Simulation summary

Within DFT (r2SCAN), Nb8SnCa7F48 (Cm, monoclinic) is found to have a density of 2.86 g/cm³, an energy above competing phases of 45 meV/atom and a cohesive energy of 5.27 eV/atom.
Within r2SCAN+U, CrBa3O5 (I4/mcm, tetragonal) (element: O) is found to have an energy of a vacancy of O in a face of 3.47 eV.
Experimentally, K2CsSb (Fm-3m) has a band gap of 1.0 eV. Experimentally, K2CsSb (cubic, Fm-3m) has a band gap of 1.0 eV (p-type photocathode). Within HSE06+D3, K2CsSb (F-43m, cubic) is found to have a theoretical least direct gap of 1.76 eV, a theoretical band gap with spin-orbit coupling of 1.19 eV, a density of 3.56 g/cm³ and an energy above competing phases of 109 meV/atom.
Nb4Pb3O13 (R3m, rhombohedral) was studied in DFT (r2SCAN), where its density equals 6.66 g/cm³, its energy above competing phases equals 9 meV/atom and its cohesive energy equals 6.03 eV/atom.
Within DFT (r2SCAN), Pt2Pd4AsTe11 (P-3m1, trigonal) is found to have a magnetic moment of 0.00 μB per atom.
CoFe4Te4 (I4) was studied in DFT (r2SCAN), where its shear modulus equals 23 GPa and its Young's modulus equals 61 GPa.
Zr2Te (P4/nmm, tetragonal) was studied in DFT (r2SCAN), where its density equals 6.76 g/cm³, its energy above competing phases equals 69 meV/atom, its cohesive energy equals 5.22 eV/atom and its states at Fermi level equals 0.51 per eV per atom.
Within r2SCAN+rVV10, InRbSb (C2/m, monoclinic) is found to have a magnetic moment of 0.00 μB per atom.
Mo16RuMg7O56 (P1, triclinic) was studied in hybrid DFT (HSE06), where its formation energy equals -2.07 eV per atom.
GaBe2Ge2N5 (P2_1, monoclinic) was studied in hybrid DFT (HSE06), where its theoretical band gap equals 4.46 eV.
AgLi2AsS4 (I-4, tetragonal) was studied in r2SCAN+rVV10, where its formation energy equals -0.67 eV per atom.
Ir2As3Te (P2_1, monoclinic) was studied in DFT (r2SCAN), where its theoretical band gap equals 0.00 eV.
The (100) face of Ga4AsP3 (P-43m, cubic) was studied in the study of adsorption in HSE06+D4 (starting from r2SCAN's structures), where its adsorption energy of H by HSE06+D4 equals -0.01 eV.
Within DFT (r2SCAN), MnAlGe (P4mm) is found to have a formation energy of -0.12 eV per atom.
Within hybrid DFT (HSE06), Hg2Mg10B18O39 (Cm, monoclinic) is found to have a theoretical band gap of 4.96 eV.
KNaCaLu4O8 (P21/m) (compare: mixture) was studied in DFT (LDA), where its volume in LDA equals 14.52 Å³ per atom and its formation energy in LDA equals -3.344 eV per atom.
Within hybrid DFT (HSE06), Sr9B8O2N12S5 (C2) is found to have a theoretical least direct gap of 1.90 eV.
Na3SF (Pnma) was studied in DFT (r2SCAN), where its volume equals 17.1 Å³ per atom.
Within HSEsol, Ba24LiSb6I29 (Cm, monoclinic) is found to have a theoretical band gap with spin-orbit coupling of 0.67 eV, a density of 4.32 g/cm³ and an energy above competing phases of 40 meV/atom.
Ta49As6Se17 (P1, triclinic) was studied in r2SCAN+rVV10, where its density equals 13.32 g/cm³, its energy above competing phases equals 40 meV/atom, its cohesive energy equals 7.04 eV/atom and its states at Fermi level equals 0.42 per eV per atom.
Within r2SCAN+rVV10, a neutral iodine vacancy (V(I)) in BiMgSrI (P-3m1, trigonal) (I-rich) is found to have a formation energy of 3.61 eV.
Within r2SCANh, HfSrN2 (P4/nmm, tetragonal) is found to have a volume of 16.6 Å³ per atom.
MoScO5 (C2/c, monoclinic) was studied in r2SCAN+U (remark: the magnetic order is undecided), where its magnetic moment equals 0.14 μB per atom.
FeSrO4 (P2_1/c, monoclinic) was studied in r2SCANh, where its magnetic moment equals 0.00 μB per atom.